First-principles data

rhombohedral V11O17 (R-3m) by r²SCAN -> density 3.87 g cm⁻³, E_hull (compound itself excluded from the hull) 96 meV/atom, cohesive energy (E_coh) 6.12 eV/atom, density of states at the Fermi level 0.53 per eV per atom
cubic Y2Tc2O7 (Fd-3m) by r²SCAN -> density 6.04 g cm⁻³, E_hull (compound itself excluded from the hull) -30 meV/atom, cohesive energy (E_coh) 6.44 eV/atom
Hf2TaNbC4 (R-3m) by r²SCAN -> density 11.97 g cm⁻³, E_hull (compound itself excluded from the hull) 0 meV/atom, cohesive energy (E_coh) 8.10 eV/atom, density of states at the Fermi level 0.28 per eV per atom
Mg4HgV3P16O48 (P-1) by r2SCAN+U -> density 3.21 g cm⁻³
hexagonal Zr36WAl17C18 (P-6m2) by GGA-PBEsol -> density 5.66 g cm⁻³, E_hull (compound itself excluded from the hull) 52 meV/atom, density of states at the Fermi level 0.41 per eV per atom
tetragonal NiSi (I4/mmm) by r²SCAN -> density 4.58 g cm⁻³, cohesive energy (E_coh) 4.73 eV/atom, density of states at the Fermi level 0.422 per eV per atom; vs expt.: NiSi (B31 (MnP type), Pnma): density = 5.86 g/cm³
trigonal Hf4TlC2Bi3 (P-3m1) by r²SCAN -> density 11.38 g cm⁻³, cohesive energy (E_coh) 5.53 eV/atom, density of states at the Fermi level 0.31 per eV per atom
trigonal BaLa12 (P-3) by r2SCAN+rVV10 -> density 5.90 g cm⁻³, E_hull (compound itself excluded from the hull) 15 meV/atom, cohesive energy (E_coh) 4.08 eV/atom, density of states at the Fermi level 1.06 per eV per atom